Simulation summary

Q: What does ωB97M-V/C-PCM//B3LYP-D4 give for the aqueous cleavage of the Si-H bond of SiH-H on an edge of a ten-atom cage cut from silicon and capped with H, as on a (100) face (a cluster model of silicon) by HF2⁻ (3 further explicit waters, etchant at 1 mol/L, associative path) (remark: this method missed its lab check; a structure keeps a stray imaginary mode; the vibrations don't confirm a saddle)?
A: The Gibbs energy of the first transition state relative to the separated reactants (Si-F forms, 25 °C) is 103.8 kJ/mol.

Q: What does r2SCAN-D4/SMD//B3LYP-D4 give for aqueous-phase scission of the germanium–oxygen bond in Ge(OH)F₂-OGe(OH)₃ (a molecular model for GeO₂) by HF (1 M etchant, 3 more waters treated explicitly, associative channel) (remark: this method missed its lab check; in ωB97M-V/SMD it lies below a neighboring minimum, so is no barrier from that side)?
A: The Gibbs energy of the first transition state relative to the separated reactants (Ge-F forms and H transfer, 25 °C) is 8.0 kJ/mol, the Gibbs energy of the third transition state relative to the separated reactants (H transfer, 25 °C) is -27.5 kJ/mol and the Gibbs energy of the fourth transition state relative to the separated reactants (H transfer, 25 °C) is -20.0 kJ/mol.

Q: What does r2SCAN-D4/SMD//B3LYP-D4 give for the cleavage of the Si–O bond by aqueous OH⁻ in the SiF₃-OSiF₃ cluster model of SiO₂ (1 M etchant, 3 more waters treated explicitly, associative channel) (remark: this method missed its lab check; no saddle was found, so a constrained structure stands in for it; in ωB97M-V/SMD it lies below a neighboring minimum, so is no barrier from that side)?
A: The Gibbs energy of the first transition state relative to the separated reactants (Si-O forms, 25 °C) is 28.4 kJ/mol.

Q: What does ωB97M-V/C-PCM//B3LYP-D4 give for Si(OSiH₃)F₂-OSiH₃ + NH₄⁺/F⁻ (aqueous Si–O cleavage, SiO₂ cluster model) (3 extra explicit H2O, [preassociated etchant] = 1 M, associative mechanism) (remark: this method missed its lab check; in ωB97M-V/SMD it lies below a neighboring minimum, so is no barrier from that side)?
A: The Gibbs energy of the first transition state relative to the separated reactants (Si-F forms, 25 °C) is 21.8 kJ/mol and the Gibbs energy of the fourth transition state relative to the separated reactants (Si-O breaks, 25 °C) is 29.0 kJ/mol.

Q: What does r2SCAN-D4/SMD//B3LYP-D4 give for water-induced Si–Ge bond scission in aqueous Si(GeH₃)₃-GeH₃ (a molecular model of SiGe) (in neat water with 3 additional explicit waters, direct route without adduct formation) (remark: this method missed its lab check; no saddle was found, so a constrained structure stands in for it)?
A: The Gibbs energy of the first transition state relative to the separated reactants (Si-O forms, Si-Ge breaks and H transfer, 25 °C) is 140.2 kJ/mol.

Q: What does LC-ωPBE-D3(BJ)/SMD//B3LYP-D4 give for the oxidation of the Ge–Si bond in the SiGe cluster model Ge(SiH₃)(OH)₂-SiH₃ by H₂O₂ in aqueous solution (2 extra explicit H2O, [etchant] = 1 M, multistep oxidation pathway) (remark: this method missed its lab check; in ωB97M-V/SMD it lies below a neighboring minimum, so is no barrier from that side)?
A: The Gibbs energy of the first transition state relative to the separated reactants (Si-O forms and 2 H transfers, 25 °C) is 80.3 kJ/mol and the Gibbs energy of the second transition state relative to the separated reactants (H transfer, 25 °C) is 81.8 kJ/mol.

Q: What does ωB97M-V/C-PCM//B3LYP-D4 give for the aqueous oxidation of the Ga-P bond of Ga(OH)2(H2O)-PH2 (a cluster model of GaP) by H2O2 (3 further explicit waters, etchant at 1 mol/L, multistep oxidation) (remark: this method missed its lab check; probably too high, as this functional overestimates saddles with a long O-O bond; includes the metal's uptake of water; the metal may hold too few waters)?
A: The Gibbs energy of the first transition state relative to the separated reactants (P-O forms, O-O breaks and 2 H transfers, 25 °C) is 106.6 kJ/mol.

Task: estimate the ωB97M-V/SMD//B3LYP-D4 result for the GeF₃-SiH₃ + HO₂⁻ reaction in aqueous solution (Ge–Si bond oxidation, SiGe cluster model) (3 extra explicit H2O, [etchant] = 1 M, multistep oxidation pathway) (remark: this method missed its lab check; no saddle was found, so a constrained structure stands in for it; in ωB97M-V/SMD it lies below a neighboring minimum, so is no barrier from that side).
Answer: Gibbs energy of the first transition state relative to the separated reactants (Si-O forms and Ge-Si breaks, 25 °C) 6.8 kJ/mol

Task: estimate the r2SCAN-D4/SMD//B3LYP-D4 result for the aqueous oxidation of the Si-Ge bond of Si(SiH3)2(OH)-GeH3 (a cluster model of SiGe) by HO2⁻ (3 further explicit waters, etchant at 1 mol/L, multistep oxidation) (remark: this method missed its lab check; in ωB97M-V/SMD it lies below a neighboring minimum, so is no barrier from that side).
Answer: Gibbs energy of the first transition state relative to the separated reactants (Si-O forms, 25 °C) 18.4 kJ/mol

Task: estimate the r2SCAN-D4/SMD//B3LYP-D4 result for wet-chemical Si-H bond oxidation by aqueous H₂O₂ in a Si(GeH₃)₂(SiH₃)-H cluster representing SiGe (3 extra explicit H2O, [etchant] = 1 M, multistep oxidation pathway) (remark: this method missed its lab check; in ωB97M-V/SMD it lies below a neighboring minimum, so is no barrier from that side).
Answer: Gibbs energy of the first transition state relative to the separated reactants (Si-O forms and 2 H transfers, 25 °C) 83.7 kJ/mol

Task: estimate the DLPNO-CCSD(T)/CBS//B3LYP-D4 plus ωB97M-V/SMD solvation result for the aqueous cleavage of the Si-O bond of Si(OH)3-OH by H2O2 (keeping its O-O bond) (1 M etchant, 3 more waters treated explicitly, associative channel) (remark: this method missed its lab check; in ωB97M-V/SMD it lies below a neighboring minimum, so is no barrier from that side).
Answer: Gibbs energy of the first transition state relative to the separated reactants (Si-O forms and H transfer, 25 °C) 81.3 kJ/mol and Gibbs energy of the second transition state relative to the separated reactants (H transfer, 25 °C) 79.6 kJ/mol

Task: estimate the LC-ωPBE-D3(BJ)/SMD//B3LYP-D4 result for the aqueous cleavage of the Ge-Ge bond of GeH2(GeH3)-GeH3 (a cluster model of germanium) by HF2⁻ with NH4⁺ (3 further explicit waters, etchant at 1 mol/L, its parts already together, direct path with no adduct) (remark: this method missed its lab check; no saddle was found, so a constrained structure stands in for it; in ωB97M-V/SMD it lies below a neighboring minimum, so is no barrier from that side).
Answer: Gibbs energy of the first transition state relative to the separated reactants (Ge-F forms, Ge-Ge breaks and H transfer, 25 °C) 166.5 kJ/mol and Gibbs energy of the second transition state relative to the separated reactants (Ge-F forms, 25 °C) 165.1 kJ/mol